1. trigonal In5AlSb5As (space group P3m1, #156): PET-OMAD-S (machine-learned potential) single-crystal elastic constant C44 19.88 GPa, ν_VRH 0.287, calculated Vickers hardness (empirical relation) 3.425 GPa, aggregate compressional wave velocity V_P 3.728 km s⁻¹, aggregate shear-wave velocity V_S 2.038 km s⁻¹, Θ_D (elastic) 211.9 K